{"compound": "aluminium orthovanadate", "space_group": "C2/m", "system": "Ge atom occupying a vanadium lattice site, 1 in 6", "method": "DFT-PBEsol", "net spin magnetization integrated over the cell [Bohr magnetons]": 1.001, "largest atomic spin magnetic moment [Bohr magnetons]": 0.451}
{"compound": "FeB2O4", "space_group": "C2/c", "system": "neutral B-on-Fe antisite, 28-atom cell", "method": "optPBE-vdW", "remark": "not the ground state", "net spin magnetization integrated over the cell [Bohr magnetons]": 11, "largest atomic spin magnetic moment [Bohr magnetons]": 3.602}
{"compound": "AgC4NH3I", "space_group": "P-1", "system": "Al substituting for C (site 3 of 4), 1 in 16", "method": "DFT (LDA)", "net spin magnetization integrated over the cell [Bohr magnetons]": 1, "largest atomic spin magnetic moment [Bohr magnetons]": 0.204}
{"compound": "Ga₇P₆As", "space_group": "R3", "system": "neutral Ga-site vacancy (site 1 of 3), 28-atom cell", "method": "r2SCAN+D3(BJ)", "remark": "doubtful: the moment doesn't fit the electron count, so bands are partly filled on this k-mesh", "net spin magnetization integrated over the cell [Bohr magnetons]": 2.778, "largest atomic spin magnetic moment [Bohr magnetons]": 0.341}
{"compound": "AlIn₂N₃", "space_group": "P6₃mc", "system": "neutral Al-site vacancy, 48-atom cell", "method": "r2SCAN+D3(BJ)-ATM", "net spin magnetization integrated over the cell [Bohr magnetons]": 3, "largest atomic spin magnetic moment [Bohr magnetons]": 0.709}
{"compound": "Fischer's salt (CoK₃N₆O₁₂)", "system": "neutral K-site vacancy (site 1 of 2), 44-atom cell", "method": "DFT-PBEsol", "net spin magnetization integrated over the cell [Bohr magnetons]": 1, "largest atomic spin magnetic moment [Bohr magnetons]": 0.042}
{"compound": "Zn8SSe7", "space_group": "P3m1", "system": "neutral Zn vacancy (site 3 of 8), 48-atom cell", "method": "DFT-PBEsol", "remark": "doubtful: the moment doesn't fit the electron count, so bands are partly filled on this k-mesh", "net spin magnetization integrated over the cell [Bohr magnetons]": 0.632, "largest atomic spin magnetic moment [Bohr magnetons]": 0.079}
{"compound": "ordered Cs₂S₀.₅Se₀.₅", "space_group": "R3̄m", "system": "neutral Cs-site vacancy (10-fold site), 24-atom cell", "method": "vdW-DF-cx", "net spin magnetization integrated over the cell [Bohr magnetons]": 0.997, "largest atomic spin magnetic moment [Bohr magnetons]": 0.155}
{"compound": "ScAsO₃", "space_group": "R3m", "system": "Ge atom occupying an As lattice site, 1 in 7", "method": "r2SCAN-L", "net spin magnetization integrated over the cell [Bohr magnetons]": 1, "largest atomic spin magnetic moment [Bohr magnetons]": 0.327}
{"compound": "Nb₆Mg₃O₁₁", "space_group": "P3̄m1", "system": "Co atom occupying a Nb lattice site, 1 in 12", "method": "PBEsol+U", "net spin magnetization integrated over the cell [Bohr magnetons]": 2.002, "largest atomic spin magnetic moment [Bohr magnetons]": 2.176}
{"compound": "Zn₂Cd₄Se₅Te", "space_group": "P3m1", "system": "Sb atom occupying a Se lattice site (site 2 of 5), 1 in 15", "method": "r2SCAN+rVV10", "remark": "doubtful", "net spin magnetization integrated over the cell [Bohr magnetons]": 0.316, "largest atomic spin magnetic moment [Bohr magnetons]": 0.060}
{"compound": "AlGaAg₂O₄", "space_group": "I4̄", "system": "neutral Ag-site vacancy (site 2 of 2), 32-atom cell", "method": "DFT (LDA)", "remark": "doubtful", "net spin magnetization integrated over the cell [Bohr magnetons]": 0.008, "largest atomic spin magnetic moment [Bohr magnetons]": 0.002}
{"compound": "Y4HfZrO10", "space_group": "P-1", "system": "F substituting for O (site 4 of 5), 1 in 20", "method": "DFT-r2SCAN", "net spin magnetization integrated over the cell [Bohr magnetons]": 1, "largest atomic spin magnetic moment [Bohr magnetons]": 0.185}
{"compound": "ZnCd₄Se₂Te₃", "space_group": "C2", "system": "Sb atom occupying a Te lattice site (site 3 of 3), 1 in 9", "method": "DFT-PBEsol", "remark": "doubtful", "net spin magnetization integrated over the cell [Bohr magnetons]": 0.199, "largest atomic spin magnetic moment [Bohr magnetons]": 0.032}
{"compound": "Ni₇Pt₂Ca₃", "space_group": "R3̄m", "system": "neutral Ni antisite on the Pt site, 36-atom cell", "method": "DFT-r2SCAN", "remark": "doubtful", "net spin magnetization integrated over the cell [Bohr magnetons]": 8.698}
{"compound": "antiferrodistortive strontium titanium trioxide", "system": "Re atom occupying a Ti lattice site, 1 in 8", "method": "r2SCAN+D3(BJ)-ATM", "net spin magnetization integrated over the cell [Bohr magnetons]": 3, "largest atomic spin magnetic moment [Bohr magnetons]": 1.391}
{"compound": "Mg2Zn3S2Te3", "space_group": "Cm", "system": "neutral Zn vacancy (site 2 of 3), 30-atom cell", "method": "DFT-r2SCAN", "remark": "doubtful: the moment doesn't fit the electron count, so bands are partly filled on this k-mesh", "net spin magnetization integrated over the cell [Bohr magnetons]": 0.748, "largest atomic spin magnetic moment [Bohr magnetons]": 0.098}
{"compound": "Ga₂Sc₂GeO₈", "space_group": "C2/m", "system": "neutral Sc-site vacancy, 26-atom cell", "method": "r2SCAN+rVV10", "net spin magnetization integrated over the cell [Bohr magnetons]": 3, "largest atomic spin magnetic moment [Bohr magnetons]": 0.789}
{"compound": "ZnCd₃Mg₂S₆", "space_group": "P3m1", "system": "Cu atom occupying a Cd lattice site (site 1 of 3), 1 in 12", "method": "DFT-PBEsol", "remark": "doubtful: the moment doesn't fit the electron count, so bands are partly filled on this k-mesh", "net spin magnetization integrated over the cell [Bohr magnetons]": 0.555, "largest atomic spin magnetic moment [Bohr magnetons]": 0.213}
{"compound": "Mg2GeO4", "space_group": "Fd-3m", "system": "B substituting for Ge, 1 in 8", "method": "DFT-r2SCAN", "net spin magnetization integrated over the cell [Bohr magnetons]": 1, "largest atomic spin magnetic moment [Bohr magnetons]": 0.177}
{"compound": "zincblende magnesium selenide", "system": "Rh atom occupying a Mg lattice site, 3.7% Rh", "method": "DFT-PBEsol", "net spin magnetization integrated over the cell [Bohr magnetons]": 3, "largest atomic spin magnetic moment [Bohr magnetons]": 1.597}
{"compound": "delafossite AgInO2", "space_group": "R-3m", "system": "Te substituting for Ag, 14.3% Te", "method": "DFT-PBEsol", "remark": "doubtful", "net spin magnetization integrated over the cell [Bohr magnetons]": 0.307, "largest atomic spin magnetic moment [Bohr magnetons]": 0.047}
{"compound": "BiSrO₃", "space_group": "R3", "system": "neutral Sr-site vacancy (site 1 of 2), 30-atom cell", "method": "optB88-vdW", "remark": "doubtful", "net spin magnetization integrated over the cell [Bohr magnetons]": 0.249, "largest atomic spin magnetic moment [Bohr magnetons]": 0.037}
{"compound": "MnLiKCl₆", "space_group": "P312", "system": "neutral O in an interstitial position, 27-atom cell", "method": "DFT-PBEsol", "net spin magnetization integrated over the cell [Bohr magnetons]": 11, "largest atomic spin magnetic moment [Bohr magnetons]": 2.756}
{"compound": "Pb2FeNbO6", "space_group": "I4/mmm", "system": "Tl substituting for Pb, 1 in 6", "method": "DFT-HSE06", "remark": "not the ground state; doubtful", "net spin magnetization integrated over the cell [Bohr magnetons]": 14}
{"compound": "Zn₅Mg₂O₇", "space_group": "Imm2", "system": "neutral Zn-site vacancy (site 1 of 3), 28-atom cell", "method": "MS-PBEl", "net spin magnetization integrated over the cell [Bohr magnetons]": 2, "largest atomic spin magnetic moment [Bohr magnetons]": 0.351}
{"compound": "ScIn3Al4N8", "space_group": "C2", "system": "C substituting for N (site 1 of 4), 1 in 16", "method": "DFT-r2SCAN", "net spin magnetization integrated over the cell [Bohr magnetons]": 1, "largest atomic spin magnetic moment [Bohr magnetons]": 0.402}
{"compound": "Rb2Ba3Cu2Sb2S10", "space_group": "C2/m", "system": "neutral H interstitial, 38-atom cell", "method": "DFT-PBEsol", "remark": "doubtful: it relaxed to a cell whose proportions differ from the given one's by over 8%", "net spin magnetization integrated over the cell [Bohr magnetons]": 0.923, "largest atomic spin magnetic moment [Bohr magnetons]": 0.089}
{"compound": "CsSrSbBr6", "space_group": "P312", "system": "neutral Br vacancy, 27-atom cell", "method": "DFT-r2SCAN", "net spin magnetization integrated over the cell [Bohr magnetons]": 0.999, "largest atomic spin magnetic moment [Bohr magnetons]": 0.354}
{"compound": "orthorhombic Ba2SiO4", "space_group": "Pnma", "system": "Ga substituting for Si, 1 in 4", "method": "DFT-r2SCAN", "net spin magnetization integrated over the cell [Bohr magnetons]": 1, "largest atomic spin magnetic moment [Bohr magnetons]": 0.325}
{"compound": "tin(IV) oxide", "system": "In atom occupying a Sn lattice site in a sheet, 1 in 12", "method": "DFT-r2SCAN", "net spin magnetization integrated over the cell [Bohr magnetons]": 1, "largest atomic spin magnetic moment [Bohr magnetons]": 0.127}
{"compound": "Ga₅InS₆", "space_group": "P3m1", "system": "Zn atom occupying an In lattice site, 1 in 4", "method": "rVV10", "remark": "doubtful", "net spin magnetization integrated over the cell [Bohr magnetons]": 0.331, "largest atomic spin magnetic moment [Bohr magnetons]": 0.023}